Calculated properties

With DFT (r2SCAN), we obtain for Co$_{6}$ScGe$_{4}$Si$_{2}$ (space group P6/mmm) a 3d-projected local density of states at the Fermi level per eV per scandium atom of 0.51, a 3d-projected local density of states at the Fermi level per eV per cobalt atom of 0.50, a 4s-projected local density of states at the Fermi level per eV per germanium atom of 0.025, a 4p-projected local density of states at the Fermi level per eV per germanium atom of 0.13 and a 3p-projected local density of states at the Fermi level per eV per silicon atom of 0.15.
Calculations on RhCaGe$_{2}$ (space group Immm) with DFT (r2SCAN) yield a 3d-projected local density of states at the Fermi level per eV per calcium atom of 0.36, a 4d-projected local density of states at the Fermi level per eV per rhodium atom of 0.49, a 4s-projected local density of states at the Fermi level per eV per germanium atom of 0.041 and a 4p-projected local density of states at the Fermi level per eV per germanium atom of 0.48.
With DFT (r2SCAN), we obtain for AuSc$_{4}$C$_{2}$As (space group P$\bar{6}$m2) a 3d-projected local density of states at the Fermi level per eV per scandium atom of 0.69, a 5d-projected local density of states at the Fermi level per eV per gold atom of 0.034, a 2p-projected local density of states at the Fermi level per eV per carbon atom of 0.086, a 4s-projected local density of states at the Fermi level per eV per arsenic atom of 0.004 and a 4p-projected local density of states at the Fermi level per eV per arsenic atom of 0.64.
Calculations on Pt$_{2}$RhCa$_{8}$ (space group Cm) with DFT (r2SCAN) yield a 3d-projected local density of states at the Fermi level per eV per calcium atom of 0.32, a 4d-projected local density of states at the Fermi level per eV per rhodium atom of 0.22 and a 5d-projected local density of states at the Fermi level per eV per platinum atom of 0.062.